| crystal | space group | system | functional | work function [eV] |
|---|---|---|---|---|
| PtIn | C2/m | (101) surface | DFT (r2SCAN) | 4.60 |
| Co2FeSi | F-43m | (110) facet | DFT (r2SCAN) | 4.83 |
| ZrIr2Zn | P4/mmm | (001) surface | DFT (r2SCAN) | 3.03 |
| Ca2Pt | Pnma | (102) facet | DFT (r2SCAN) | 2.85 |